Simulation summary

O-doped Au Σ5 (210)[001] symmetric tilt grain boundary (fcc), area per solute atom of 0.76 nm²
functional: PBEsol
remark: the same calculation in r2SCAN missed its lab check
lowest segregation energy, referenced to an interstitial site in bulk Au (negative values favour segregation): -0.71 eV